Calculated properties

Q: What does r2SCAN meta-GGA give for an O atom (bonded to 2 In and 1 Ga; to 3 In and 1 Ga without the defect; 3.04 Å from the defect) at an O vacancy (charge 0; the missing O was bonded to 2 In, 1 Ga and 1 Zn; nearest metals Ga at 2.0 Å, Zn at 2.5 Å, In at 2.6 Å, In at 2.9 Å and Zn at 3.3 Å) in reduced-density amorphous InGaZnO₄ (ρ = 4.75 g cm⁻³) (remark: not checked against measurements; a learned potential made the glass; with the core hole its sign may differ)?
A: The initial-state O 1s binding-energy shift (relative to its element's mean in the defect-free film) is 0.26 eV and the initial-state O 1s binding-energy shift (relative to the same atom without the defect) is -0.33 eV.

Task: estimate the RPBE ΔSCF on r²SCAN+rVV10 geometries result for a Cl atom (bonded to Si of the surface) of reacted MoCl5 (split into Cl4Mo (on Ni and Si) and Cl (on Si)) on pristine (010) facet of Pnma NiSi (smallest lattice constant b) (adsorption density 0.89 nm⁻²) (remark: not checked against measurements; the thin slab distorts; the surface is metastable, as it has a lower form; other products may be lower).
Answer: core-level Cl 2p3/2 binding-energy shift (relative to Cl bonded to H in gaseous HCl, after adding the adsorbate-free surface's work function) -4.39 eV

Q: What does harmonic transition-state theory on rev-vdW-DF2 give for the reaction Ti(CH3CH(CH3)O)2* → Ti(CH3CH(CH3)O)* + CH3CH(CH3)O* on Si-terminated C49-TiSi2(021) (axes a < c < b) (remark: this method missed its lab check on barriers; the surface itself rearranges)?
A: The log10 of the forward rate constant in s⁻¹ (200 °C) is 7.8, the log10 of the forward rate constant in s⁻¹ (300 °C) is 8.8 and the log10 of the forward rate constant in s⁻¹ (400 °C) is 9.5.

Task: estimate the r²SCAN+rVV10 result for a free-standing (111) film of 5 cation layers cut from polar orthorhombic (Pca21) ZrO2 (polar axis c, with 4 HF taken up on each face per 46 Å² cell) (remark: not checked against measurements).
Answer: mean bond length of F bound to 1 cation (at the polarization's positive face) 1.98 Å, mean Bader charge of F bound to 1 cation (at the polarization's positive face) -0.74 e, mean bond length of F bound to 2 cations (at the polarization's positive face) 2.28 Å, mean Bader charge of F bound to 2 cations (at the polarization's positive face) -0.79 e, mean bond length of F bound to 3 cations (at the polarization's positive face) 2.29 Å and mean Bader charge of F bound to 3 cations (at the polarization's positive face) -0.82 e